r2SCAN + one-dimensional multiphonon theory with HSE06 coupling gives Co on Si's site in 3C-SiC in F-43m (net spin 0 μB at charge +1 and 1 μB at charge 0) (remark: such values missed their lab check badly, and real capture can be far faster) a direct NMP hole capture cross section, 300 K, charge state 0 of 7.8e-18 cm².
HSE06 + one-dimensional multiphonon theory gives an oxygen–sulfur defect pair (O_N–S_N) in wurtzite GaN (total spin moment of 1 μB in the +1 charge state and 0 μB in the 0 charge state) (remark: one charge is never the lowest (negative U); the pair isn't bound at some charges; one vibration describes it poorly; such values missed their lab check badly, and real capture can be far faster) a direct NMP hole capture cross section, 300 K, charge state 0 of 3.9e-23 cm², a direct NMP hole capture cross section, 150 K, charge state 0 of 2.3e-24 cm², a direct NMP hole capture cross section, 450 K, charge state 0 of 5.6e-22 cm², a Cp (300 K, direct multiphonon capture, defect charge q = 0 before capture) of 3.9e-16 cm³/s and an Ea(σp) near 300 K, q = 0 before capture of 0.15 eV.
r2SCAN + one-dimensional multiphonon theory with HSE06 coupling predicts that an iron dopant on a titanium site in rutile (TiO2) (total spin moment of 4 μB in the 0 charge state and 5 μB in the -1 charge state) (remark: the carrier changes its orbital on the way; depends on the cell's size; the host also self-traps holes; from an extrapolated curve; other routes probably dominate; such values missed their lab check badly, and real capture can be far faster) has a direct NMP hole capture cross section, 300 K, charge state -1 of 8e-18 cm².
HSE06 + one-dimensional multiphonon theory predicts that a lanthanum–copper defect pair (La_Hf–Cu_i) in monoclinic HfO2 (M_tot = 0 μ_B at q = +2, M_tot = 1 μ_B at q = +1, metastable state at q = +1) (remark: the host also self-traps holes; such values missed their lab check badly, and real capture can be far faster) has a direct NMP hole capture cross section, 300 K, charge state +1 of 2.2e-17 cm², a direct NMP hole capture cross section, 150 K, charge state +1 of 3.4e-18 cm², a direct NMP hole capture cross section, 450 K, charge state +1 of 4.6e-17 cm², a Cp (300 K, direct multiphonon capture, defect charge q = +1 before capture) of 1.4e-10 cm³/s and an Ea(σp) near 300 K, q = +1 before capture of 0.06 eV.
r2SCAN + one-dimensional multiphonon theory with HSE06 coupling predicts that Cr on Al's site in wurtzite AlN in P63mc (net spin 2 μB at charge +1 and 3 μB at charge 0) (remark: other routes probably dominate; such values missed their lab check badly, and real capture can be far faster) has a direct NMP hole capture cross section, 300 K, charge state 0 of 7.1e-23 cm².
r2SCAN + one-dimensional multiphonon theory with HSE06 coupling gives a carbon–hydrogen defect pair (C_O–H_i) in beta-Ga2O3 (on O bonded to 3 Ga at 1.91 Å on average, magnetization 1 μB per cell at charge 0 and 0 μB per cell at charge -1) (remark: one charge is never the lowest (negative U); other routes probably dominate; depends on where the coupling is taken; such values missed their lab check badly, and real capture can be far faster) a direct multiphonon electron capture cross-section at room temperature, charge state 0 of 8.8e-19 cm².
r2SCAN + one-dimensional multiphonon theory with HSE06 coupling gives a nitrogen dopant on an oxygen site in θ-Al2O3 (on O bonded to 3 Al at 1.79 Å on average, magnetization 0 μB per cell at charge +1 and 1 μB per cell at charge 0) (remark: such values missed their lab check badly, and real capture can be far faster) a direct NMP hole capture cross section, 300 K, charge state 0 of 1.4e-20 cm².
HSE06 + one-dimensional multiphonon theory predicts that an iridium dopant on a zirconium site in baddeleyite (ZrO2) (total spin moment of 1 μB in the -2 charge state and 0 μB in the -3 charge state) (remark: one charge is never the lowest (negative U); such values missed their lab check badly, and real capture can be far faster) has a direct multiphonon electron capture cross-section at room temperature, charge state -2 of 2.8e-19 cm², a direct multiphonon electron capture cross-section at 150 K, charge state -2 of 1.5e-20 cm², a direct multiphonon electron capture cross-section at 450 K, charge state -2 of 1.2e-18 cm², an electron capture coefficient Cn at room temperature by direct multiphonon capture, initial charge state -2 of 1.9e-12 cm³/s and an activation energy of the electron capture cross-section near 300 K, charge state -2 of 0.10 eV.
HSE06 + one-dimensional multiphonon theory gives a carbon–vacancy defect pair (C_N–Va_N) in β-Si3N4 (N sites: CN = 3 to Si, d_avg = 1.73 Å, and CN = 3 to Si, d_avg = 1.74 Å, M = 0 μB (q = +2), 1 μB (q = +1), metastable at q = +1) (remark: one charge is never the lowest (negative U); from an extrapolated curve; other routes probably dominate; depends on where the coupling is taken; such values missed their lab check badly, and real capture can be far faster) a direct multiphonon electron capture cross-section at room temperature, charge state +2 of 2.3e-20 cm², a direct multiphonon electron capture cross-section at 150 K, charge state +2 of 1.7e-21 cm², a direct multiphonon electron capture cross-section at 450 K, charge state +2 of 2.8e-19 cm², an electron capture coefficient Cn at room temperature by direct multiphonon capture, initial charge state +2 of 3.2e-13 cm³/s and an activation energy of the electron capture cross-section near 300 K, charge state +2 of 0.14 eV.
r2SCAN + one-dimensional multiphonon theory with HSE06 coupling gives an aluminum–carbon defect pair (Al_Si–C_i) in c-Si (M_tot = 1 μ_B at q = 0, M_tot = 0 μ_B at q = -1, metastable state at q = -1) (remark: from an extrapolated curve; other routes probably dominate; such values missed their lab check badly, and real capture can be far faster) a direct NMP hole capture cross section, 300 K, charge state -1 of 1.9e-23 cm².
r2SCAN + one-dimensional multiphonon theory with HSE06 coupling predicts that a rhenium dopant on a tungsten site in 2H-WSe2 in No. 194 (total spin moment of 0 μB in the +1 charge state and 1 μB in the 0 charge state) (remark: from an extrapolated curve; near or past the s-wave limit, so it only shows fast capture; such values missed their lab check badly, and real capture can be far faster) has a direct multiphonon electron capture cross-section at room temperature, charge state +1 of 2.5e-13 cm².
r2SCAN + one-dimensional multiphonon theory with HSE06 coupling gives Sn on Si's site next to interstitial H in alpha-quartz SiO2 in P3221 (net spin 1 μB at charge 0 and 0 μB at charge -1) (remark: it has rearranged away from the named sites; the carrier changes its orbital on the way; from an extrapolated curve; other routes probably dominate; such values missed their lab check badly, and real capture can be far faster) a direct NMP hole capture cross section, 300 K, charge state -1 of 7.8e-22 cm².